{"formula": "CH3NH2 on the (111) surface of molybdenum", "xc": "rev-vdW-DF2", "remark": "this method missed its lab check on binding energies", "free energy of adsorption with harmonic vibrational contributions at 200 °C and 10 Pa [eV]": -0.07, "free energy of adsorption with harmonic vibrational contributions at 300 °C and 10 Pa [eV]": 0.16, "free energy of adsorption with harmonic vibrational contributions at 400 °C and 10 Pa [eV]": 0.39}
{"formula": "Al(C2H5)2(hfac) adsorbed on Al-terminated θ-CuAl2(001)", "case": "hfac: hexafluoroacetylacetonate", "xc": "r2SCAN+rVV10//rev-vdW-DF2", "remark": "the same calculation in rev-vdW-DF2 missed its lab check on binding energies", "free energy of adsorption with harmonic vibrational contributions at 200 °C and 10 Pa [eV]": -1.08, "free energy of adsorption with harmonic vibrational contributions at 300 °C and 10 Pa [eV]": -0.75, "free energy of adsorption with harmonic vibrational contributions at 400 °C and 10 Pa [eV]": -0.42}
{"formula": "Ru(CH2CHCHCH2)(PhEt) adsorbed on Ru(10-15)", "case": "PhEt: ethylbenzene", "xc": "rev-vdW-DF2", "remark": "this method missed its lab check on binding energies", "free energy of adsorption with harmonic vibrational contributions at 200 °C and 10 Pa [eV]": -3.28, "free energy of adsorption with harmonic vibrational contributions at 300 °C and 10 Pa [eV]": -3.01, "free energy of adsorption with harmonic vibrational contributions at 400 °C and 10 Pa [eV]": -2.74}
{"formula": "O2 on Si/Ti-terminated Ti5Si3(0001)", "xc": "rev-vdW-DF2", "remark": "this method missed its lab check on binding energies; the program warned about an electronic state; some starts fell apart, so it may be short-lived", "free energy of adsorption with harmonic vibrational contributions at 200 °C and 10 Pa [eV]": -1.21, "free energy of adsorption with harmonic vibrational contributions at 300 °C and 10 Pa [eV]": -0.96, "free energy of adsorption with harmonic vibrational contributions at 400 °C and 10 Pa [eV]": -0.72}
{"formula": "CH3C(O)CHCCH2 on Al/Ir-terminated IrAl(110)", "xc": "rev-vdW-DF2", "remark": "this method missed its lab check on binding energies", "free energy of adsorption with harmonic vibrational contributions at 200 °C and 10 Pa [eV]": -1.22, "free energy of adsorption with harmonic vibrational contributions at 300 °C and 10 Pa [eV]": -0.91, "free energy of adsorption with harmonic vibrational contributions at 400 °C and 10 Pa [eV]": -0.60}
{"formula": "SiI3N(CH3)2 surface species on an MoSi2(112) slab (tetragonal, Si-terminated)", "xc": "r2SCAN+rVV10//rev-vdW-DF2", "remark": "the same calculation in rev-vdW-DF2 missed its lab check on binding energies", "free energy of adsorption with harmonic vibrational contributions at 200 °C and 10 Pa [eV]": 0.33, "free energy of adsorption with harmonic vibrational contributions at 300 °C and 10 Pa [eV]": 0.64, "free energy of adsorption with harmonic vibrational contributions at 400 °C and 10 Pa [eV]": 0.95}
{"formula": "CH3CH2CH3 adsorbed on the Si-terminated NiSi2(111) surface", "xc": "rev-vdW-DF2", "remark": "this method missed its lab check on binding energies", "free energy of adsorption with harmonic vibrational contributions at 200 °C and 10 Pa [eV]": 0.80, "free energy of adsorption with harmonic vibrational contributions at 300 °C and 10 Pa [eV]": 1.01, "free energy of adsorption with harmonic vibrational contributions at 400 °C and 10 Pa [eV]": 1.22}
{"formula": "CH3CH(CH3)NCH2 adsorbed on Al/Co-terminated CoAl(110)", "xc": "optB88-vdW//rev-vdW-DF2", "remark": "the same calculation in rev-vdW-DF2 missed its lab check on binding energies", "free energy of adsorption with harmonic vibrational contributions at 200 °C and 10 Pa [eV]": -0.64, "free energy of adsorption with harmonic vibrational contributions at 300 °C and 10 Pa [eV]": -0.35, "free energy of adsorption with harmonic vibrational contributions at 400 °C and 10 Pa [eV]": -0.06}
{"formula": "Al(acac)Cl2 adspecies on the (111) surface of Al/Sc-terminated Al3Sc", "case": "acac: acetylacetonate", "xc": "optB88-vdW//rev-vdW-DF2", "remark": "the same calculation in rev-vdW-DF2 missed its lab check on binding energies", "free energy of adsorption with harmonic vibrational contributions at 200 °C and 10 Pa [eV]": -0.57, "free energy of adsorption with harmonic vibrational contributions at 300 °C and 10 Pa [eV]": -0.27, "free energy of adsorption with harmonic vibrational contributions at 400 °C and 10 Pa [eV]": 0.04}
{"formula": "C2H6 adsorbed on the Si-terminated C54 TiSi2(111) surface", "xc": "r2SCAN+rVV10//rev-vdW-DF2", "remark": "the same calculation in rev-vdW-DF2 missed its lab check on binding energies", "free energy of adsorption with harmonic vibrational contributions at 200 °C and 10 Pa [eV]": 0.73, "free energy of adsorption with harmonic vibrational contributions at 300 °C and 10 Pa [eV]": 0.91, "free energy of adsorption with harmonic vibrational contributions at 400 °C and 10 Pa [eV]": 1.09}
{"formula": "RhCl(CO)2 on Al/Rh-terminated RhAl(110)", "xc": "rev-vdW-DF2", "remark": "this method missed its lab check on binding energies; some starts fell apart, so it may be short-lived", "free energy of adsorption with harmonic vibrational contributions at 200 °C and 10 Pa [eV]": -1.92, "free energy of adsorption with harmonic vibrational contributions at 300 °C and 10 Pa [eV]": -1.63, "free energy of adsorption with harmonic vibrational contributions at 400 °C and 10 Pa [eV]": -1.35}
{"formula": "PH3 adsorbed on the Si-terminated Mo3Si(110) surface", "xc": "r2SCAN+rVV10//rev-vdW-DF2", "remark": "the same calculation in rev-vdW-DF2 missed its lab check on binding energies", "free energy of adsorption with harmonic vibrational contributions at 200 °C and 10 Pa [eV]": -0.19, "free energy of adsorption with harmonic vibrational contributions at 300 °C and 10 Pa [eV]": 0.05, "free energy of adsorption with harmonic vibrational contributions at 400 °C and 10 Pa [eV]": 0.28}
{"formula": "N2 on Co/Si-terminated CoSi2(110)", "xc": "optB88-vdW//rev-vdW-DF2", "remark": "the same calculation in rev-vdW-DF2 missed its lab check on binding energies", "free energy of adsorption with harmonic vibrational contributions at 200 °C and 10 Pa [eV]": 0.43, "free energy of adsorption with harmonic vibrational contributions at 300 °C and 10 Pa [eV]": 0.65, "free energy of adsorption with harmonic vibrational contributions at 400 °C and 10 Pa [eV]": 0.87}
{"formula": "IrCp(CO)2 adsorbed on Ir(211)", "xc": "RPBE//rev-vdW-DF2", "remark": "the same calculation in rev-vdW-DF2 missed its lab check on binding energies; a pose with a barely broken bond is lower; some starts fell apart, so it may be short-lived", "free energy of adsorption with harmonic vibrational contributions at 200 °C and 10 Pa [eV]": -1.18, "free energy of adsorption with harmonic vibrational contributions at 300 °C and 10 Pa [eV]": -0.87, "free energy of adsorption with harmonic vibrational contributions at 400 °C and 10 Pa [eV]": -0.57}
{"formula": "Al(CH3CH(CH2)CH3)I2(ads) on gamma-TiAl(110) (Al-terminated)", "xc": "rev-vdW-DF2", "remark": "this method missed its lab check on binding energies; some starts fell apart, so it may be short-lived", "free energy of adsorption with harmonic vibrational contributions at 200 °C and 10 Pa [eV]": -0.55, "free energy of adsorption with harmonic vibrational contributions at 300 °C and 10 Pa [eV]": -0.26, "free energy of adsorption with harmonic vibrational contributions at 400 °C and 10 Pa [eV]": 0.03}
{"formula": "CF2O adsorbed on Rh(211)", "xc": "optB88-vdW//rev-vdW-DF2", "remark": "the same calculation in rev-vdW-DF2 missed its lab check on binding energies; some starts fell apart, so it may be short-lived", "free energy of adsorption with harmonic vibrational contributions at 200 °C and 10 Pa [eV]": 0.37, "free energy of adsorption with harmonic vibrational contributions at 300 °C and 10 Pa [eV]": 0.63, "free energy of adsorption with harmonic vibrational contributions at 400 °C and 10 Pa [eV]": 0.89}
{"formula": "CH2CCCCH2 adsorbate on a Sc/Si-terminated ScSi(010) slab (bulk axes c < a < b)", "xc": "optB88-vdW//rev-vdW-DF2", "remark": "the same calculation in rev-vdW-DF2 missed its lab check on binding energies", "free energy of adsorption with harmonic vibrational contributions at 200 °C and 10 Pa [eV]": -2.09, "free energy of adsorption with harmonic vibrational contributions at 300 °C and 10 Pa [eV]": -1.81, "free energy of adsorption with harmonic vibrational contributions at 400 °C and 10 Pa [eV]": -1.53}
{"formula": "HI adsorbed on Co(0001)", "xc": "rev-vdW-DF2", "remark": "this method missed its lab check on binding energies", "free energy of adsorption with harmonic vibrational contributions at 200 °C and 10 Pa [eV]": 0.47, "free energy of adsorption with harmonic vibrational contributions at 300 °C and 10 Pa [eV]": 0.68, "free energy of adsorption with harmonic vibrational contributions at 400 °C and 10 Pa [eV]": 0.90}
{"formula": "Al(CH3)I2 adsorbed on the Al-terminated Al3Ti(110) surface", "xc": "RPBE//rev-vdW-DF2", "remark": "the same calculation in rev-vdW-DF2 missed its lab check on binding energies; some starts fell apart, so it may be short-lived", "free energy of adsorption with harmonic vibrational contributions at 200 °C and 10 Pa [eV]": 0.32, "free energy of adsorption with harmonic vibrational contributions at 300 °C and 10 Pa [eV]": 0.59, "free energy of adsorption with harmonic vibrational contributions at 400 °C and 10 Pa [eV]": 0.86}
{"formula": "N2H4 adsorbed on Pt(111)", "xc": "RPBE//rev-vdW-DF2", "remark": "the same calculation in rev-vdW-DF2 missed its lab check on binding energies", "free energy of adsorption with harmonic vibrational contributions at 200 °C and 10 Pa [eV]": 0.47, "free energy of adsorption with harmonic vibrational contributions at 300 °C and 10 Pa [eV]": 0.71, "free energy of adsorption with harmonic vibrational contributions at 400 °C and 10 Pa [eV]": 0.94}
{"formula": "Al(CH3O)Cl2 adsorbed on the Al-terminated Al3Ta(110) surface", "xc": "rev-vdW-DF2", "remark": "this method missed its lab check on binding energies", "free energy of adsorption with harmonic vibrational contributions at 200 °C and 10 Pa [eV]": -1.45, "free energy of adsorption with harmonic vibrational contributions at 300 °C and 10 Pa [eV]": -1.17, "free energy of adsorption with harmonic vibrational contributions at 400 °C and 10 Pa [eV]": -0.90}
{"formula": "CH3CCH adsorbed on the Si-terminated Mo5Si3(110) surface", "xc": "rev-vdW-DF2", "remark": "this method missed its lab check on binding energies", "free energy of adsorption with harmonic vibrational contributions at 200 °C and 10 Pa [eV]": -1.28, "free energy of adsorption with harmonic vibrational contributions at 300 °C and 10 Pa [eV]": -1.01, "free energy of adsorption with harmonic vibrational contributions at 400 °C and 10 Pa [eV]": -0.73}
{"formula": "EtCpH adsorbed on Ni-terminated δ-Ni2Si(100) (axes b < a < c)", "case": "EtCpH: 1-ethylcyclopentadiene", "xc": "RPBE//rev-vdW-DF2", "remark": "the same calculation in rev-vdW-DF2 missed its lab check on binding energies", "free energy of adsorption with harmonic vibrational contributions at 200 °C and 10 Pa [eV]": 0.70, "free energy of adsorption with harmonic vibrational contributions at 300 °C and 10 Pa [eV]": 0.99, "free energy of adsorption with harmonic vibrational contributions at 400 °C and 10 Pa [eV]": 1.28}
{"formula": "CH2CCHCCH on Ni/Si-terminated NiSi(111)", "xc": "rev-vdW-DF2", "remark": "this method missed its lab check on binding energies", "free energy of adsorption with harmonic vibrational contributions at 200 °C and 10 Pa [eV]": -2.78, "free energy of adsorption with harmonic vibrational contributions at 300 °C and 10 Pa [eV]": -2.46, "free energy of adsorption with harmonic vibrational contributions at 400 °C and 10 Pa [eV]": -2.14}